According to r2SCAN+rVV10, Cr3B4 (Immm) (+2% biaxial strain in the (001) plane) has a near-Fermi-level density of states (DOS, window half-width ≈ 0.2 eV) of 0.683 states/eV per atom.